DFT results

compound  system  functional  remark  ⁷¹Ga NMR quadrupolar coupling parameter C_Q [MHz]
a-InGaZnO₄ (cooling rate 270 K/ps)  Ga atom (bonded to 4 O at 1.84 to 1.85 Å) (the lower in coupling of 2 such), defect-free, melt-quenched sample 6  HSE06 on r2SCAN geometries  such values missed their lab check; a learned potential made the glass  10.9